Computed values

At the r2SCAN level, the point defect $\mathrm{Pt_{Si}}$ in TiSi$_{2}$ (titanium disilicide) [Fddd, no. 70] (a < b < c axis setting) (remark: not checked against measurements) shows a relative formation energy of Pt (most stable site = 0) under extreme Ti-rich conditions, at which a native defect forms at no energy cost of 0.00 eV, a relative formation energy of Pt (most stable site = 0) under extreme Si-rich conditions, at which a native defect forms at no energy cost of 4.10 eV and a ΔE$_{f}$ relative to the most stable Pt site (midpoint chemical potentials) of 1.36 eV. At the PBEsol level, Pt on Rh's site in RhSi [Pnma] (remark: not checked against measurements) shows a relative formation energy of Pt (most stable site = 0) under extreme Rh-rich conditions, at which a native defect forms at no energy cost of 0.47 eV, a relative formation energy of Pt (most stable site = 0) under extreme Si-rich conditions, at which a native defect forms at no energy cost of 0.00 eV and a ΔE$_{f}$ relative to the most stable Pt site (midpoint chemical potentials) of 0.00 eV.